formula & case & theory & remark & Si 2p binding energy shift relative to defect-free bulk in the initial-state approximation (single atom 2.2 Å from the defect centre) [eV] & Si 2p binding energy shift relative to defect-free bulk in the initial-state approximation (single atom 2.3 Å from the defect centre) [eV] & Si 2p binding energy shift relative to defect-free bulk in the initial-state approximation (single atom 2.8 Å from the defect centre) [eV] & Si 2p binding energy shift relative to defect-free bulk in the initial-state approximation (single atom 3.1 Å from the defect centre) [eV] & Si 2p binding energy shift relative to defect-free bulk in the initial-state approximation (single atom 3.2 Å from the defect centre) [eV] & Si 2p binding energy shift relative to defect-free bulk in the initial-state approximation (single atom 3.3 Å from the defect centre) [eV] \\
\hline
Si & substitutional sulfur impurity neighboring the nickel interstitial, charge +2 & DFT-r2SCAN & such values missed their lab check; one k-point can split like atoms by about 0.3 eV; the frozen core may make Si's shifts 10 to 20% too large & 1.37 & 1.15 & 1.41 & 0.77 & 0.75 & 1.50 \\